According to r2SCAN, neutral Ag on the K site (Ag(K)) in K2AgCoH6 (#164) (supercell of 30 atoms) has a mean outward relaxation of the nearest neighbours around the defect of -0.103 Å and a largest displacement of a host atom of 0.242 Å.

At the r2SCAN level, neutral Au on the Ge site (Au(Ge)) in Ca3AuIn3Ge2 (#157) (supercell of 27 atoms) shows a mean outward relaxation of the nearest neighbours around the defect of -0.003 Å and a largest displacement of a host atom of 0.066 Å.

At the r2SCAN level, neutral Zn on the Te site (Zn(Te)) in BeZn2Se2Te (#156) (supercell of 24 atoms) shows a mean outward relaxation of the nearest neighbours around the defect of 0.082 Å and a largest displacement of a host atom of 0.152 Å.

At the r2SCAN level, a neutral Ag vacancy in Ti3AgAl4 (P2/m) (32-atom cell) shows a mean outward relaxation of the nearest neighbours around the defect of -0.039 Å and a largest displacement of a host atom of 0.131 Å.

At the r2SCAN level, a neutral Ga vacancy (4-fold site) in Sr5InGa5 (P-6m2) (33-atom cell) shows a mean outward relaxation of the nearest neighbours around the defect of -0.086 Å and a largest displacement of a host atom of 0.211 Å.

At the r2SCAN level, a neutral Cs monovacancy (V(Cs)) in double perovskite Cs2NaBiF6 (supercell of 30 atoms) shows a mean outward relaxation of the nearest neighbours around the defect of 0.081 Å and a largest displacement of a host atom of 0.134 Å.

According to r2SCAN, a neutral N vacancy in ZrTiN (C2/m) (36-atom cell) has a mean outward relaxation of the nearest neighbours around the defect of 0.065 Å and a largest displacement of a host atom of 0.111 Å.

According to r²SCAN+D3(BJ), a neutral Se monovacancy (V(Se)) (site 5 of 5) in NbW3S3Se5 (#8) (supercell of 24 atoms) has a mean outward relaxation of the nearest neighbours around the defect of -0.151 Å and a largest displacement of a host atom of 0.254 Å.

At the PBEsol level, a neutral Ni-on-Ta antisite in TaNi5 (F-43m) (24-atom cell) shows a mean outward relaxation of the nearest neighbours around the defect of 0.004 Å and a largest displacement of a host atom of 0.035 Å.

At the r2SCAN level, neutral Ti on the Co site (Ti(Co)) in Ti5Co3 (#193) (supercell of 32 atoms) shows a mean outward relaxation of the nearest neighbours around the defect of 0.100 Å and a largest displacement of a host atom of 0.187 Å.

At the rVV10 level, a neutral N monovacancy (V(N)) (site 4 of 4) in Al2B5N7 (#8) (supercell of 42 atoms) shows a mean outward relaxation of the nearest neighbours around the defect of 0.030 Å and a largest displacement of a host atom of 0.071 Å.

According to r2SCAN, a neutral O monovacancy (V(O)) (site 2 of 2) in MnZnTi2O6 (#146) (supercell of 40 atoms) has a mean outward relaxation of the nearest neighbours around the defect of -0.114 Å and a largest displacement of a host atom of 0.689 Å.

At the r2SCAN level, neutral Ni on the Pt site (Ni(Pt)) in FeCo2PtNi4 (#99) (supercell of 32 atoms) shows a mean outward relaxation of the nearest neighbours around the defect of -0.049 Å and a largest displacement of a host atom of 0.056 Å.

According to r2SCAN, neutral Al on the Au site (Al(Au)) in Sr2AuAl (#160) (supercell of 52 atoms) has a mean outward relaxation of the nearest neighbours around the defect of 0.014 Å and a largest displacement of a host atom of 0.060 Å.

According to r2SCAN, neutral Sc on the Rh site (Sc(Rh)) in ScRhZn4 (#216) (supercell of 24 atoms) has a mean outward relaxation of the nearest neighbours around the defect of 0.031 Å and a largest displacement of a host atom of 0.068 Å.

At the r2SCAN level, a neutral Cu monovacancy (V(Cu)) in KH3Cu2Se2O10 (#12) (supercell of 36 atoms) shows a mean outward relaxation of the nearest neighbours around the defect of 0.106 Å and a largest displacement of a host atom of 0.407 Å.

According to r2SCAN, a neutral Ge monovacancy (V(Ge)) (next to 8 Ti and 2 W) in Ti4WGe3 (#15) (supercell of 32 atoms) has a mean outward relaxation of the nearest neighbours around the defect of -0.035 Å and a largest displacement of a host atom of 0.196 Å.

According to r2SCAN, neutral Ni on the Sb site (Ni(Sb)) (site 3 of 3) in MgLa2Ni3Sb4 (#115) (supercell of 30 atoms) has a mean outward relaxation of the nearest neighbours around the defect of -0.225 Å and a largest displacement of a host atom of 0.640 Å.

At the r2SCAN level, neutral I on the Pb site (I(Pb)) in CsPbI3 (cesium lead iodide) (#63) (supercell of 30 atoms) shows a mean outward relaxation of the nearest neighbours around the defect of 0.213 Å and a largest displacement of a host atom of 0.421 Å.

At the r2SCAN level, a neutral Ni monovacancy (V(Ni)) in ScNi2P2 (#164) (supercell of 30 atoms) shows a mean outward relaxation of the nearest neighbours around the defect of -0.026 Å and a largest displacement of a host atom of 0.093 Å.

At the r2SCAN level, a neutral Ge monovacancy (v(Ge)) in TiVGe (#139) (supercell of 30 atoms) shows a mean outward relaxation of the nearest neighbours around the defect of 0.001 Å and a largest displacement of a host atom of 0.038 Å.

According to r2SCAN, a neutral vanadium monovacancy (v(V)) in VIr7 (#225) (supercell of 32 atoms) has a mean outward relaxation of the nearest neighbours around the defect of 0.021 Å and a largest displacement of a host atom of 0.021 Å.

According to r2SCAN, a neutral Sb monovacancy (V(Sb)) (next to 2 Al and 2 Ga) in GaAlSb2 (#115) (supercell of 48 atoms) has a mean outward relaxation of the nearest neighbours around the defect of -0.260 Å and a largest displacement of a host atom of 0.392 Å.

At the r2SCAN level, a neutral As monovacancy (V(As)) in In4N2AsSb (#25) (supercell of 32 atoms) shows a mean outward relaxation of the nearest neighbours around the defect of -0.259 Å and a largest displacement of a host atom of 0.480 Å.

At the r2SCAN level, a neutral Tl monovacancy (V(Tl)) (6-fold site) in Tl5Se2I (#140) (supercell of 32 atoms) shows a mean outward relaxation of the nearest neighbours around the defect of 0.030 Å and a largest displacement of a host atom of 0.161 Å.

At the r2SCAN level, a neutral Cu-on-Ag antisite in AgCu2 (Fd-3m) (48-atom cell) shows a mean outward relaxation of the nearest neighbours around the defect of -0.030 Å and a largest displacement of a host atom of 0.041 Å.

According to r2SCAN, a neutral Si vacancy (next to 5 Fe and 3 Mn) in MnFeSi (P3m1) (36-atom cell) (remark: not the ground state; doubtful) has a mean outward relaxation of the nearest neighbours around the defect of -0.181 Å and a largest displacement of a host atom of 0.529 Å.

At the r2SCAN level, a neutral Nb vacancy (site 3 of 4) in TiNb15 (Pm-3m) (32-atom cell) shows a mean outward relaxation of the nearest neighbours around the defect of -0.184 Å and a largest displacement of a host atom of 0.249 Å.

At the r2SCAN level, a neutral Te monovacancy (V(Te)) (site 1 of 4) in Cd6SSeTe4 (#156) (supercell of 36 atoms) shows a mean outward relaxation of the nearest neighbours around the defect of -0.421 Å and a largest displacement of a host atom of 0.897 Å.

According to r2SCAN, a neutral K vacancy in K2Y4Cu4Se9 (C2/m) (38-atom cell) has a mean outward relaxation of the nearest neighbours around the defect of -0.002 Å and a largest displacement of a host atom of 0.136 Å.

At the r²SCAN+D3(BJ) level, neutral Ta on the Sn site (Ta(Sn)) in TaSn2S4Se2 (#12) (supercell of 27 atoms) shows a mean outward relaxation of the nearest neighbours around the defect of -0.114 Å and a largest displacement of a host atom of 0.278 Å.

According to r2SCAN, a neutral Ni vacancy in Co2NiAl3 (P3m1) (54-atom cell) has a mean outward relaxation of the nearest neighbours around the defect of -0.018 Å.